Computed values

| Compound | Space group | Case | Functional | Remark | Result |
|---|---|---|---|---|---|
| yttrium lutetium aluminum oxide Y₂LuAlO₆ | R3̄ | - | LDA | doubtful: it includes the strain energy of another functional's geometry | E_form -3.76 eV atom⁻¹ |
| ordered Sc₀.₂₅Al₀.₇₅N | P3m1 | biaxial ε_∥ = -2%, (0001) plane | LDA | - | computed smallest direct gap 2.800 eV |
| lithium silver scandium sulfide LiAgSc₂S₄ | I4̄ | - | TASK | - | hole eff. mass (directional harmonic avg.) 2.296 mₑ |
| Mg₂Ni₃Si Laves phase | - | - | LDA | - | mean atomic volume 12.5 A^3/atom |
| Hf₄CN₃ | I4/mmm | - | PBEsol | - | lowest zone-centre optic mode frequency (negative when imaginary) 115.9 cm^-1; basal-plane resistivity due to electron-phonon scattering at room temperature 10.48 μΩ-cm; phonon-limited resistivity along the c axis at room temperature 18.70 μΩ-cm; electron-phonon mass enhancement parameter λ 0.537; electronic mean free path ℓ at room temperature 8.061 nm |
| HfCuSn | P4/nmm | - | PBEsol | - | E_form -0.26 eV atom⁻¹ |
| Cu3In | Pm-3m | - | mBEEF | - | DOS within ~0.2 eV of E_F 0.277 states/eV per atom; average v_F 11.83 10⁵ m/s |
| TiMoInC | P-6m2 | - | PET-OMAD-S (machine-learned potential) | - | Voigt–Reuss–Hill shear modulus 84.37 GPa; Young's modulus (Voigt–Reuss–Hill average) 212.5 GPa; stiffness matrix element C11 254.3 GPa; stiffness matrix element C12 92.01 GPa; stiffness matrix element C13 93.87 GPa; stiffness matrix element C33 257.2 GPa |
| CsLiSe | P-6m2 | - | MACE-MPA-0 (machine-learned potential) | - | stiffness matrix element C44 7.85 GPa; ν_H 0.240; polycrystalline P-wave velocity 3.013 km/s; shear sound speed (polycrystalline) 1.761 km/s; Debye temperature derived from elastic moduli 184.2 K |
| NiAs-type IrSn | P63/mmc | +0.5% biaxial strain in the (11-20) plane | MACE-MPA-0 (machine-learned potential) | without LO-TO splitting | highest optical phonon frequency at Γ 158 cm^-1 |
| Y₂SiTe | I4₁/amd | - | PBEsol | - | stiffness matrix element C33 156.8 GPa; stiffness matrix element C44 25.16 GPa; ν_H 0.252; polycrystalline P-wave velocity 4.798 km/s; shear sound speed (polycrystalline) 2.762 km/s; Debye temperature derived from elastic moduli 307.3 K |
| P₂SSe₂ | R3̄m | - | rVV10 | doubtful: the gap is so narrow that the bands may be inverted | average electron effective mass 0.12 mₑ |
| Ni2AuSn | Fm-3m | - | PBEsol | without LO-TO splitting | highest optical phonon frequency at Γ 200 cm^-1 |
| Sr₂MnO₂Cl₂ | I4/mmm | - | r²SCAN-L | doubtful: it includes the strain energy of another functional's geometry | E_form -2.49 eV atom⁻¹ |
| intermetallic BaCuIn | P6̄m2 | - | PBEsol | - | lowest zone-centre optic mode frequency (negative when imaginary) 90.38 cm^-1 |
| intermetallic Zr₂RuHg | P4/mmm | same cell size and shape as Zr₂RuZn | PET-MAD-S 1.6 (machine-learned potential) | - | lowest zone-centre optic mode frequency (negative when imaginary) 98.73 cm^-1 |
| intermetallic TiZn | P4/nmm | - | rMS-RPBEl | doubtful | DOS within ~0.2 eV of E_F 0.852 states/eV per atom; average v_F 2.675 10⁵ m/s |
| GaAl2As2P | I-4m2 | - | PBEsol | - | mean atomic volume 21.9 A^3/atom |
| KRhSe2 | P-3m1 | - | HSE06 | - | mean atomic volume 23.0 A^3/atom |
| HfPd2 | P6/mmm | - | r2SCAN | - | mean atomic volume 16.9 A^3/atom |
| WC-type ZrSe | P-6m2 | - | SevenNet-0 (machine-learned potential) | - | Γ-point frequency of the computational cell's topmost phonon branch 200.5 cm^-1 |
| NbW5V2 | I4/mmm | - | r2SCAN | - | basal-plane resistivity due to electron-phonon scattering at room temperature 4.595 μΩ-cm; phonon-limited resistivity along the c axis at room temperature 4.633 μΩ-cm; electron-phonon mass enhancement parameter λ 0.213; electronic mean free path ℓ at room temperature 18.92 nm |
| intermetallic Sr₃MgIn₂ | P4/mmm | - | HSE06 | - | DOS within ~0.2 eV of E_F 0.493 states/eV per atom |
| Hf₂Sn₂SeS | P4mm | - | r2SCAN | - | E_form -0.80 eV atom⁻¹ |
| intermetallic VRhZn | P4/nmm | biaxial ε_∥ = -1%, (001) plane | PET-OMAD-S (machine-learned potential) | without LO-TO splitting | highest optical phonon frequency at Γ 315 cm^-1 |
| lanthanum molybdenum gallium carbide LaMo₂Ga₂C | P4/mmm | - | HSE06 | - | stiffness matrix element C33 230.7 GPa; stiffness matrix element C44 96.78 GPa; ν_H 0.217; polycrystalline P-wave velocity 6.229 km/s; shear sound speed (polycrystalline) 3.747 km/s; Debye temperature derived from elastic moduli 478.7 K |
| hafnium titanium vanadium nitride HfTiVN₃ | P3m1 | (0001)-plane biaxial strain: +1.6%, cell clamped out of plane | HSE06 | - | computed band gap 0.00 eV |
| K₂InBiI₄Br₂ | P1 | - | PBEsol | doubtful | average high-frequency dielectric constant 6.276; direction-averaged n(0) 2.505 |
| chi-WCo₃ | - | biaxial ε_∥ = -1.5%, (101̄0) plane | r2SCAN | without LO-TO splitting | highest optical phonon frequency at Γ 309 cm^-1 |
| HfNbSi₂C₄ | P3m1 | biaxial ε_∥ = -1.5%, (0001) plane | r2SCAN | - | strain component in the direction normal to (0001) 0.908 % |
| C₂INO | P1̄ | - | HSE06+D3 | - | mean atomic volume 23.0 A^3/atom |
| scandium indium gallium nitride Sc₃In₂GaN₆ | P3m1 | - | PBEsol | without LO-TO splitting | highest optical phonon frequency at Γ 663 cm^-1 |